Calculations on NaLiBaCa5N2 (Amm2) with DFT (PBE) (remark: doubtful: it includes the strain energy of another functional's geometry) yield a mixing enthalpy with respect to P-6m2 NaLiBa6N2 and P-6m2 NaLiCa6N2 of 13.71 meV atom⁻¹.